Crystal  Space group  System  Method  Remark  Result
MnNi2Zn  Fm-3m  -  r²SCAN  -  bulk modulus 163 GPa
orthorhombic Ga3CrO6  Amm2  -  r²SCAN+U  with most of the surface rearranged  share of the equilibrium shape on its main form of face 54 %; elongation of the equilibrium shape 1
trigonal LaAl2Ge2  P-3m1  -  r²SCAN  -  density 5.00 g/cm³; energy above competing phases -34 meV/atom; cohesive energy 4.33 eV/atom; states at Fermi level 0.35 per eV per atom
monoclinic CdZnGa3As3Se2  Cm  -  r²SCAN+rVV10  -  density 5.43 g/cm³; cohesive energy 3.22 eV/atom
orthorhombic AgCuWS4  I222  -  r²SCAN  -  magnetic moment 0.00 μB/atom
orthorhombic PrRhS3  Pnma  -  r²SCAN  -  density 5.86 g/cm³; energy above competing phases 10 meV/atom
monoclinic Zn3InAl5Se12  C2  -  the study of doping limits (r²SCAN+rVV10, against HSE06's band edges)  -  p-type doping limit above the valence-band top 1.03 eV; n-type doping limit below the conduction-band bottom 1.24 eV; lower doping limit 1.03 eV
triclinic PbLu15W7TcO48  P1  -  r²SCANh  -  density 9.56 g/cm³
monoclinic LiMg7V15AsO32  Cm  -  HSE  -  theoretical band gap 1.79 eV
monoclinic In15IrSi8O40  P2  -  r²SCANh  -  theoretical band gap 1.96 eV
tetragonal WO2  P42/mnm  -  r²SCAN+U  -  magnetic moment 0.67 μB/atom
tetragonal ordered Mg0.5Zn0.5Se  P-4m2  -  the study of doping limits (r²SCAN, against HSE06's band edges)  -  p-type doping limit above the valence-band top 0.04 eV; n-type doping limit below the conduction-band bottom -0.21 eV; higher doping limit 0.04 eV
Mn2Rh3Bi  P4/nmm  -  r²SCAN  -  shear modulus 67 GPa; Young's modulus 177 GPa
Ca8Ga12O25(O2)  R3m  -  HSEsol  -  magnetic moment 0.00 μB/atom
orthorhombic Cs12Ag5CuSnTa5Te20Se4  F222  -  r²SCAN+rVV10  -  density 5.40 g/cm³; energy above competing phases 33 meV/atom; cohesive energy 3.62 eV/atom; states at Fermi level 0.00 per eV per atom
BaTi2Al20  Fd-3m  -  r²SCAN  -  volume 17.4 Å³/atom
rhombohedral Ca3C16Cl2  R-3m  -  r²SCAN+rVV10  -  magnetic moment 0.00 μB/atom
orthorhombic Zn8B12O25  Amm2  -  r²SCAN+rVV10  -  shear modulus 94 GPa; Young's modulus 237 GPa
orthorhombic HfGe7O16  Fmmm  -  r²SCAN  -  shear modulus 138 GPa; Young's modulus 348 GPa
rhombohedral Tm3Bi13O24  R3  -  r²SCAN  -  volume 17.1 Å³/atom
La2ScZr4S10  C2/m  -  r²SCAN  -  formation energy -2.06 eV/atom
tetragonal Rb3MoO5(100) surface  I4/mcm  on: anion  r²SCAN+U  -  adsorption energy of H on an anion -2.72 eV
hexagonal NaMg4Al  P-6m2  -  r²SCAN+rVV10  -  volume 22.6 Å³/atom
triclinic MoSi7Se8S7Cl  P1  -  HSE  -  theoretical least direct gap 2.71 eV